Compound; Symmetry; System; Functional; Remark; Highest zone-center phonon frequency [cm-1]
bismuth oxysulfide; P3̄m1; -1% biaxial strain in the (0001) plane; SOGGA11; without LO-TO splitting; 376